Simulation summary

- clean monoclinic HfO2(001) slab, surface Hf atom (bonded to 5 O, and to 2 Cl of the adsorbate; 0.8 Å below the adsorbate-free surface's top heavy atom) beside intact adsorbed Si2Cl6, at a coverage of 0.95/nm²: r2SCAN ΔSCF on r2SCAN+rVV10 geometries (remark: its lab check passed, but had no case like this; the surface is metastable, as it has a lower form; its calibration, in a metal, may not carry over; at best metastable, as a reacted form is lower; less sure for a transition metal in a compound) core-level Hf 4f7/2 binding energy (from the vacuum level of the adsorbate-free surface, calibrated to one measured line) 22.26 eV